With HSE06, we obtain for a CsHO(100) slab (Pnma) (d$_{slab}$ = 11.0 Å) a computed bandgap energy of 3.87 eV. Calculations on a slab model of the (10-10) surface of SnTi$_2$ (around 8 Å in thickness) with PBEsol+SOC yield a mean density of states in a window of roughly ±0.2 eV centred on E$_F$ of 1.233 states/eV per atom. With vdW-DF2, we obtain for a two-dimensional crystal of Ge$_2$ZrF$_8$ (C2/m) (1-layer slab) a formation energy from the elements of -3.07 eV atom⁻¹. Calculations on Hg incorporated on the In sublattice (site 2 of 2) in Al$_3$In$_4$Sb$_7$ (Imm2) (1 out of 8) with r²SCAN yield a substitution energy E$_{sub}$ of 1.08 eV. Calculations on Zn$_3$Sr (Pmmn) with r2SCAN+SOC yield a mean density of states in a window of roughly ±0.2 eV centred on E$_F$ of 0.388 states/eV per atom. Calculations on PtPdCaGe$_2$ (I-4m2) with optB88-vdW yield a mean density of states in a window of roughly ±0.4 eV centred on E$_F$ of 0.504 states/eV per atom. With LDA, we obtain for TiPo (P6$_3$/mmc) a mean density of states in a window of roughly ±0.2 eV centred on E$_F$ of 0.920 states/eV per atom and an average band velocity magnitude at E$_F$ of 1.899 10⁵ m/s. With r²SCAN, we obtain for N substituting for C (site 2 of 5) in SnSi4C5 (Cm) (1 in 15) a computed largest E$_g$ near the Fermi energy of 1.179 eV and a computed electronic gap between occupied and empty levels of 0.000 eV. With MS2, we obtain for Mg6ZnInGa (P-62c) (remark: doubtful: it includes the strain energy of another functional's geometry) a formation energy from the elements of -0.09 eV atom⁻¹. Calculations on a ZnCdSSe(010) slab (Pm) (d$_{slab}$ = 6.0 Å) with GGA-PBEsol yield an IP of 5.97 eV. Calculations on S incorporated on the Se sublattice in CdAgKSe$_2$ (P-1) (1 out of 12) with LDA yield a computed largest E$_g$ near the Fermi energy of 1.395 eV and a computed electronic gap between occupied and empty levels of 1.395 eV. With HSE06, we obtain for the (010) surface of PdAu6In2 (C2/m) (6.2 Å film) (remark: doubtful: it includes the strain energy of another functional's geometry) a γ$_{surf}$ of 0.98 J/m^2. Calculations on a hafnium dioxide(100) slab (Pmn2$_1$) (d$_{slab}$ = 8.5 Å) with HSE12 (remark: doubtful: it includes the strain energy of another functional's geometry) yield a γ$_{surf}$ of 1.96 J/m^2. With r²SCAN, we obtain for SrMn2SiGe (Cmcm) a K$_0$ of 64 GPa. Calculations on a Ta$_{10}$Ge$_7$(10-11) slab (P-31m) (d$_{slab}$ = 8.4 Å) with GGA-PBEsol yield a mean density of states in a window of roughly ±0.2 eV centred on E$_F$ of 0.525 states/eV per atom. Calculations on a Rh$_2$Mg$_2$Si(100) slab (P4/mbm) (d$_{slab}$ = 12.1 Å) with r²SCAN yield a work function φ of 3.71 eV. With r²SCAN, we obtain for a neutral Br vacancy defect (next to 3 Fe) in FeMnBr$_4$ (R-3m) (24 atoms per supercell) a DOS spin polarization near E$_F$ of -100 %, a net spin magnetization integrated over the cell of 35 μB and a max. atomic spin moment m$_s$ of 4.594 μB. With HSE06, we obtain for Ni$_8$BC$_3$ (P422) a formation energy from the elements of 0.36 eV atom⁻¹. Calculations on In incorporated on the Al sublattice in a sheet of AlAsSiS (1 out of 12) with HSE06 (remark: doubtful) yield an electron affinity of 3.73 eV. With PET-MAD-S 1.6 (machine-learned potential), we obtain for a neutral Y-on-Rh antisite in RhY$_2$Si$_2$ (C2/m) (30-atom supercell, elemental reference states) a formation energy E$_f$ of 2.80 eV. Calculations on a BiCuBaTe$_3$(010) slab (P2$_1$/m) (d$_{slab}$ = 4.4 Å) with WC (remark: doubtful: it includes the strain energy of another functional's geometry) yield a γ$_{surf}$ of 0.41 J/m^2. With GGA-PBEsol, we obtain for Hf incorporated on the Ti sublattice in SnNbTi$_2$ (P4/mmm) (1 out of 16) a substitution energy E$_{sub}$ of 0.27 eV. With PBEsol+DMFT, we obtain for MnCuIn$_2$S$_4$ (I-42m) a largest paramagnetic-state d-shell local moment at long times of 3.957 μB and a largest instantaneous d-shell magnetic moment of 4.027 μB. Calculations on the (100) surface of Cu2InAlTe4 (I-42m) (6.1 Å film) with WC yield an electron affinity of 3.56 eV.